Simulation summary

At the DFT (r2SCAN) level, Ca₇SnGe₂N₂ in Cmmm shows a states at Fermi level with spin-orbit coupling of 0.19 per eV per atom. According to r2SCAN+rVV10, ZrTe₂ in C2/m has a states at Fermi level with spin-orbit coupling of 0.15 per eV per atom. At the DFT (r2SCAN) level, Pd₂CuBi in P4/mmm shows a states at Fermi level with spin-orbit coupling of 0.35 per eV per atom. According to DFT (r2SCAN), VNi₉Sn₂ in P4/mmm has a states at Fermi level with spin-orbit coupling of 0.39 per eV per atom.